Compound & System & Method & Remark & Result \\
\hline
hydroxylated wurtzite ZnO(10-10) bearing terminal OH, bridging OH and H2O at 3.0, 3.0 and 3.0 per nm² respectively & Cl atom (bonded to Zn of the surface; accepting 2 H bonds from O) of reacted MoO2Cl2 (split into ClHMoO3 (with OH from the slab, with no bond to the surface) and Cl (on Zn)), adsorbed at an areal density of 0.75/nm² & r²SCAN ΔSCF on r²SCAN+rVV10 geometries & not checked against measurements; other products may be lower & Cl 2p3/2 BE shift (reference: Cl attached to Mo in MoO2Cl2 vapor) -3.19 eV; Cl 2p3/2 binding-energy shift excluding final-state relaxation, relative to Cl bound to Mo in gaseous MoO2Cl2 -2.02 eV; final-state contribution to the Cl 2p3/2 core-level shift relative to Cl bonded to Mo in gas-phase MoO2Cl2 -1.17 eV \\
wet-etch step in which water, with the help of H3PO4(aq), cleaves the B-O bond of BF2-OSi(OH)3 (model cluster for borosilicate glass) & with 3 extra explicit water molecules and 1 M etchant, via an associative route & ωB97M-V/C-PCM//B3LYP-D4 & this method missed its lab check & G(first intermediate, adduct) − G(separated reactants) at 25 °C -28.5 kJ mol⁻¹ \\
a Si dangling bond (backed by two O and one Si) near the interface of SiO2 on Si(001) (model 2) & 0.9 Å into the amorphous SiO2 from interface 1, total charge 0, reaction: Si-Cl + H2O → Si-OH + HCl & RPBE + transition-state theory with a kT/h prefactor & one path at one site in one model; not checked against measurements & log10(kf/s⁻¹) with zero-point energy correction at 125 °C -6.3; log10(kf/s⁻¹) with zero-point energy correction at 400 °C 1.8; log10 k_−1 (k_−1 in s⁻¹, reverse step, ZPE-corrected) at 125 °C -9.3; log10 k_−1 (k_−1 in s⁻¹, reverse step, ZPE-corrected) at 400 °C 0.0 \\
bare MgO(100) & etch step SF4(g) → F (on 1 Mg) + SF3 (on 2 Mg and 1 O), with the surface's Mg-O parted (SF4 breaking its S-F bond), 1.41 nm² cell & r²SCAN+rVV10 & not checked against measurements & product energy relative to the separated reactants -0.98 eV \\